Computed values

- Si dangling bond (backed by three C) with B in place of the Si near the interface of SiO2 on the polar faces of 4H-SiC (model 3), interface 1 (SiO<sub>2</sub> on the silicon face, (0001), of 4H-SiC), 0.7 Å into the 4H-SiC: HSE06 (remark: one site in one model; one charge is only metastable; this method missed its lab check) ε(-1/-2) − E<sub>VBM</sub>, 4H-SiC 3.74 eV